First-principles data

Compound; System; Theory; Remark; Result
stepped Si(001)-(2×1) with rebonded SB steps, H-terminated except at the reaction site; reaction CH3* + H* → CH4(g) (recombinative desorption) at two neighbouring rebonded atoms at a step's foot (Si-CH3 and Si-H), surface supercell of 4.73 nm²; transition-state theory on HSE06-D3(BJ)//r2SCAN+rVV10 with a CCSD(T) cluster correction; "r2SCAN+rVV10 missed its lab check on barriers; a state with two lone dangling bonds may have a lower, spin-polarized form"; "log10 of the rate constant in s⁻¹ at 400 °C -11.3; log10 of the rate constant in s⁻¹ at 600 °C -5.7; log10 of the rate constant in s⁻¹ at 800 °C -2.1; log10 of the rate constant in s⁻¹ at 1000 °C 0.3"
hydrogen-terminated Ge(001)-2×1 surface; reaction H* + H* → H2(g) (recombinative desorption) at the two atoms of one dimer (Ge-H and Si-H), surface supercell of 2.56 nm²; transition-state theory on HSE06-D3(BJ)//r2SCAN+rVV10; "r2SCAN+rVV10 missed its lab check on barriers; a higher saddle may lie on the way; other bonds change too; the surface rearranged as it relaxed"; "log10 of the rate constant in s⁻¹ at 300 °C -5.4; log10 of the rate constant in s⁻¹ at 400 °C -2.6; log10 of the rate constant in s⁻¹ at 500 °C -0.5"
bare Cu(111); reaction BCl3 → BCl2* + Cl* (dissociative adsorption), 0.88 nm² cell; transition-state theory on r2SCAN+rVV10; this method missed its lab check on barriers; "log10 k_ads→TS (k in s⁻¹) at 100 °C 11.0; log10 k_ads→TS (k in s⁻¹) at 200 °C 11.4; log10 k_ads→TS (k in s⁻¹) at 300 °C 11.7; log10 k_ads→TS (k in s⁻¹) at 400 °C 11.9"
SiO2(101) surface (α-cristobalite) bearing 4.9 OH/nm² as single silanols; "reaction O-WCl4* + GeH4 → O-WHCl3* + GeH3Cl (ligand swap with a co-reactant; following O-H* + WCl5 → O-WCl4* + HCl; the grafted W is bonded to one O and one OH of the surface), surface supercell of 1.63 nm²"; transition-state theory on rev-vdW-DF2//r2SCAN+rVV10; not checked against measurements; "log10 k_ads→TS (k in s⁻¹) at 300 °C 4.2; log10 k_ads→TS (k in s⁻¹) at 400 °C 5.4"
otherwise H-covered 4H-SiC(000-1) with bilayer steps; "reaction SiH3* + H* → SiH2* + H2(g) (elimination from an adsorbed fragment; the group's H leaves with the other site's H) at an atom of a step's edge and the lower terrace's nearest (Si-SiH3 and C-H), 2.62 nm² cell"; transition-state theory on HSE06-D3(BJ)//r2SCAN+rVV10; not checked against measurements; "log10 of the rate constant in s⁻¹ at 1100 °C 1.6; log10 of the rate constant in s⁻¹ at 1350 °C 3.3; log10 of the rate constant in s⁻¹ at 1600 °C 4.6"
otherwise clean Si(001)-(2×1) with one P substituent in the nearest equivalent top site unbonded to the site; "reaction SiH3* → SiH2* + H* (decomposition of an adsorbed fragment; the group's H moves to a surface Si atom that is three or more bonds from its site, and its Si atom bonds to a surface Si atom that is two bonds from its site) at the two atoms of one dimer (Si-SiH3 and Si-H), surface supercell of 2.36 nm²"; transition-state theory on rev-vdW-DF2//r2SCAN+rVV10; "r2SCAN+rVV10 missed its lab check on barriers; a bare dimer is flat rather than buckled in some state; its electronic state is in doubt"; "log10 of the rate constant in s⁻¹ at 400 °C 4.0; log10 of the rate constant in s⁻¹ at 600 °C 5.9; log10 of the rate constant in s⁻¹ at 800 °C 7.2; log10 of the rate constant in s⁻¹ at 1000 °C 8.0"
Ge(110) surface covered with adsorbed hydrogen; reaction H* + H* → H2(g) (recombinative desorption) at two bonded surface atoms (Ge-H and Ge-H), surface supercell of 1.36 nm²; transition-state theory on HSE06-D3(BJ)//r2SCAN+rVV10 with a ωB97M-V cluster correction; r2SCAN+rVV10 missed its lab check on barriers; "log10 of the rate constant in s⁻¹ at 300 °C -10.7; log10 of the rate constant in s⁻¹ at 400 °C -7.1; log10 of the rate constant in s⁻¹ at 500 °C -4.3"